Computed values

Compound; Space group; System; Theory; Remark; Result
monoclinic InSc3O6; Cm; -; LDA; -; hole mass (harmonic mean over directions) 3.299 m_e
monoclinic LiAgCO3; P2_1/c; P21 order with 83% unlike pairs; PBEsol; doubtful; hole mass (harmonic mean over directions) 2.034 m_e
pyrochlore-type lanthanum zirconium oxide; -; +4.5% uniaxial strain along [001]; r2SCAN; -; "hole mass (harmonic mean over directions) 0.830 m_e; energy relative to the unstrained cell 19.09 meV/atom; uniaxial stress, positive in tension 9.797 GPa"
Pb8SSe5Te2; Pm; -; LDA; doubtful: the gap is so narrow that the bands may be inverted; hole mass (harmonic mean over directions) 0.166 m_e